DFT results

| Crystal | Functional | Remark | Result |
|---|---|---|---|
| V_O defect in amorphous In₂O₃ | HSE06 | a learned potential made the glass; not checked against measurements; the RPA puts such levels lower in energy; some of its traps are shallow in r2SCAN, and may ionise in a larger cell | standard deviation over samples of the +2/0 transition level, between each charge's most stable site 0.13 eV |
| H interstitial in amorphous In-Sn-Zn-O (In:Sn:Zn = 3:1:2) | HISS | a learned potential made the glass; not checked against measurements; some of its traps are shallow in r2SCAN, and may ionise in a larger cell | standard deviation over samples of the +1/-1 transition level, between each charge's most stable site 0.16 eV |